Simulation summary

Task: estimate the B3LYP-D4/C-PCM result for the third transition state in the aqueous cleavage of the Si-C bond of SiF3-CH3 (a cluster model of a low-k organosilicate) by F⁻ (6 further explicit waters, etchant at 1 mol/L, associative path; at this point: Si-C breaks and H transfer).
Answer: Si-C distance (bond to the leaving group) 2.141 Å and magnitude of the imaginary frequency 1505 cm-1

Q: What does ωB97X-D3(BJ) give for the gas-phase insertion SiCl(CH3)3 + GeH2 → CH3GeH2SiCl(CH3)CH3?
A: The Si-C distance (reacting bond in the first reactant) is 1.86 Å, the Si-C Mayer bond order (reacting bond in the first reactant) is 1.15 and the Hirshfeld charge on the Si in the first reactant is 0.39 e.

Q: What does B3LYP-D4/C-PCM give for the intermediate in the aqueous cleavage of the Si-C bond of Si(OH)3-C6H5 (a cluster model of a low-k film, as made or after a plasma) by OH⁻ (3 further explicit waters, etchant at 1 mol/L, associative path; at this point: adduct)?
A: The Si-C distance (bond to the leaving group) is 1.887 Å.

Task: estimate the B3LYP-D4/C-PCM result for the second intermediate in the aqueous cleavage of the Si-C bond of SiF3-CF3 (a cluster model of a low-k film, as made or after a plasma) by F⁻ (3 further explicit waters, etchant at 1 mol/L, associative path; at this point: adduct).
Answer: Si-C distance (bond to the leaving group) 2.002 Å, Si-O distance (new bond) 1.914 Å and angle between the new bond and the bond to the leaving group 86 degrees